Calculated properties

Task: estimate the LDA result for the (110) surface plane of ordered PbS0.5Se0.5 (space group P2/m) (11.0 Å thick layer).
Answer: electron affinity (EA) 4.2 eV

Task: estimate the GGA-PBE result for the (111) surface plane of ceria (CeO2) (space group Fm-3m) (6.3 Å thick layer).
Answer: electron affinity (EA) 4.5 eV
In the lab, CeO2 (Fm-3m) shows an electron affinity of 4 eV (from conduction band minimum versus vacuum).

Q: What does rSCAN give for the (001) surface plane of magnesium oxide (space group Fm-3m) (12.6 Å thick layer)?
A: The electron affinity (EA) is 1.2 eV.
Experimentally, MgO (Fm-3m) has an electron affinity of 1 eV.

Q: What does PBE0@PBE give for a film with its surfaces parallel to the (11-20) planes of cesium magnesium chloride (thickness t ≈ 7 Å (ordered-cell indices), I substitution at the outermost Cl sites)?
A: The electron affinity (EA) is 1.9 eV.

Task: estimate the LDA result for a sheet of HfPt3S3Se5 (space group Pm) (2 layers) (remark: doubtful).
Answer: electron affinity (EA) 5.2 eV

Q: What does GGA-PBE give for a two-dimensional (2D) nanosheet of WSTe (space group P63mc) (1L) (remark: doubtful)?
A: The electron affinity (EA) is 2.9 eV.

Task: estimate the LDA result for the (11-20) surface of 2H-LiNbS2 (space group P63/mmc) (6.7 Å film).
Answer: electron affinity (EA) 4.1 eV

Q: What does PBE+D3(BJ) give for a two-dimensional (2D) nanosheet of WSSe (space group Cm) (1L) (remark: doubtful)?
A: The electron affinity (EA) is 3.9 eV.

Q: What does GGA-PBE give for the (11-20) surface of CdZn3O4 (space group P3m1) (6.7 Å film)?
A: The electron affinity (EA) is 4.8 eV.

Q: What does r²SCAN give for the (11-20) surface of Cs2PtC2 (space group P-3m1) (11.5 Å film)?
A: The electron affinity (EA) is 0.8 eV.

Q: What does HSE give for a film with its surfaces parallel to the (11-20) planes of aluminum antimonide (thickness ≈ 11 Å, As substituted for the outermost Sb)?
A: The electron affinity (EA) is 3.8 eV.

Q: What does GGA-PBEsol give for the (11-20) surface plane of Hf2PtNiSn2 (space group R3m) (4.4 Å thick layer)?
A: The electron affinity (EA) is 4.0 eV.